First-principles data

[GGA-PBEsol] InSbSe2 in R-3m: minimum optical phonon frequency ω_min at the Γ point (imaginary modes negative) = 59.52 cm⁻¹
[HSE] Ni2In-type SrF2 in P63/mmc: computed Eg (direct) = 8.143 eV, 50th-percentile optical transition energy = 16.86 eV
[r²SCAN] Pb2MgSbP in Cmc21: formation energy from the elements = -0.17 eV per atom
[HSEsol] Rb2NaCoH6 in P-3m1: computed Eg (direct) = 4.092 eV
[SG4] GeSi5 in C222, +3% biaxial strain in the (001) plane: E(ε) − E(0) = 17.23 meV atom⁻¹, average of the two in-plane principal stresses (tension taken as positive) = 4.370 GPa
[mBJ] Cu2TiSe2Te in Imm2: computed Eg (direct) = 0.799 eV
[HSE] LuTaSe4 in P2/c: computed Eg (direct) = 1.227 eV, reciprocal of the direction-averaged inverse hole effective mass = 0.324 m₀
[DFT-LDA] Ta2MoSi2 in P4/mbm: atomic volume = 14.7 Å^3/atom
[GW (G₀W₀@LDA)] LiSr2CuO4 in P4/mmm, on the lattice of LiSr2AgO4: computed Eg (direct) = 2.192 eV
[GGA-PBEsol] chalcopyrite CdSiAs2, at 2 GPa: atomic volume = 23.1 Å^3/atom
[GGA-PBEsol] hexagonal LiIO3, +2% uniaxial strain along [0001]: E(ε) − E(0) = 0.612 meV atom⁻¹, uniaxial stress (+ tensile, − compressive) = 1.118 GPa
[HSE06+D3] C6H16B2Cl4N2 in P-1: crystal density = 1.552 g/cm^3, mean nearest-neighbour distance = 1.247 Å, lattice parameter a = 6.420 Å, b lattice parameter = 6.931 Å, cell parameter along the c axis = 7.883 Å, mean bond length between the B site and its 4 nearest neighbours = 1.719 Å